DFT (PBEsol) predicts that Ti6Nb2CN in Fm-3m has a bulk modulus B of 180 GPa. DFT (r2SCAN) gives TiV2Si2C5 in P3m1 (remark: without LO-TO splitting) a highest optical phonon frequency at Γ of 807 cm^-1. r2SCAN+D3(BJ) predicts that GeSiC2 in P-6m2 (under uniaxial strain of +1% in the [1-100] direction) has a lattice parameter along the a axis of 3.168 Å, a unit cell dimension c of 6.989 Å, a calculated density of 3.433 g/cm3, an average nearest-neighbour interatomic distance of 1.821 Å, a d_min(Si–first shell) of 1.820 Å and a largest Si–ligand distance in the first coordination shell of 1.828 Å. DFT (LDA) gives TaIrRhIn in I-4m2 an enthalpy of formation of -0.45 eV/atom.